Simulation summary

HSE06 at r²SCAN's lattice gives a pair made of substitutional Si on the Ga site and substitutional Be on the Ga site (SiGa–BeGa) in GaN (Cs geometry, charge q = 0) a ⟨d(Si–N)⟩ over 4 N neighbors of the defect Si of 1.784 Å and a ⟨d(Be–N)⟩ over 3 N neighbors of the defect Be of 1.796 Å.